r²SCAN+D3(BJ) run on C12H32N2Se9 (space group C2) finished: incompressibility = 8 GPa
EAM (force field) run on Co2PtNi (space group P4/mmm) finished: incompressibility = 198 GPa
PET-OMAD-S (machine-learned potential) run on Hg3SbI3 (space group Pm) finished: incompressibility = 15 GPa
PET-OMat-S (machine-learned potential) run on Fe6ZnSi (space group P-6m2) finished: incompressibility = 147 GPa
SevenNet-0 (machine-learned potential) run on Nb2V3Mo (space group R-3m) finished: incompressibility = 196 GPa
PBEsol run on Mg2Zn2S3Te (space group R3m) finished: incompressibility = 57 GPa
MACE-MPA-0 (machine-learned potential) run on PbSnSb2O8 (space group C2/m) finished: incompressibility = 69 GPa
EAM (force field) run on Co2Au6Ni (space group Fmmm) finished: incompressibility = 170 GPa
PET-MAD-S 1.6 (machine-learned potential) run on Ti4PbC2Se (space group P-6m2) finished: incompressibility = 125 GPa
PET-OMat-S (machine-learned potential) run on CoTaMo4 (space group Cmmm) finished: incompressibility = 213 GPa
PET-OMat-S (machine-learned potential) run on HfPd6Ag (space group Amm2) finished: incompressibility = 150 GPa
PBEsol run on RuNiCu3Al5 (space group P4mm) finished: incompressibility = 154 GPa
PET-OMat-S+D3(BJ) (machine-learned potential) run on C16Cl8N2 (space group P-1) finished: incompressibility = 12 GPa
MACE-MPA-0 (machine-learned potential) run on Sc5Pt4Li (space group P4/mmm) finished: incompressibility = 86 GPa
PET-OMat-S (machine-learned potential) run on Zr4GaSiC2 (space group P-6m2) finished: incompressibility = 126 GPa
PET-MAD-S 1.6 (machine-learned potential) run on MgAgGaTe3 (space group Cm) finished: incompressibility = 41 GPa
PBEsol run on HgInGa4Se8 (space group P-42m) finished: incompressibility = 31 GPa
PET-OMAD-S (machine-learned potential) run on Sc2TeN (space group P4/mmm) finished: incompressibility = 107 GPa
PBEsol run on Na5CuO2Te (space group P4/mmm) finished: incompressibility = 34 GPa
SevenNet-l3i5 (machine-learned potential) run on ScMn2B6 (space group Immm) finished: incompressibility = 171 GPa
PBEsol run on CsBiSe2 (space group R3m) finished: incompressibility = 34 GPa
MACE-MPA-0 (machine-learned potential) run on LaYMn2Al6 (space group Fm-3m) finished: incompressibility = 91 GPa
rev-vdW-DF2 run on ThOI2 (space group R3m) finished: incompressibility = 40 GPa
HSE06 run on Hf2FeCu (space group P4/mmm) finished: incompressibility = 153 GPa